DFT results

Task: estimate the transition-state theory on optB88-vdW//r2SCAN+rVV10 (no better than guessing on published processes) result for the initial uptake of tricarbonyl(2,3-dimethylbutadiene)ruthenium after the inhibitor bis(dimethylamino)dimethylsilane (100 Pa; a layer with a one-molecule gap in each cell wherever it stays) on bare Ru(0001) surface relative to amorphous SiO₂ with 4.1 OH nm⁻² (precursor at 10 Pa) (remark: r2SCAN+rVV10 missed its lab check on sticking probabilities; first steps on ideal surfaces, not a film's selectivity; one patch of a glass that a learned potential made; the slab has a lower form; this approach missed its lab check on selectivity; uptake on Ru(0001) may be too high; uptake on SiO2 may be too high).
Answer: log10 uptake rate on Ru(0001) minus log10 uptake rate on SiO₂ at 150 °C 21.2, log10 uptake rate on Ru(0001) minus log10 uptake rate on SiO₂ at 250 °C 18.6 and log10 uptake rate on Ru(0001) minus log10 uptake rate on SiO₂ at 350 °C 16.8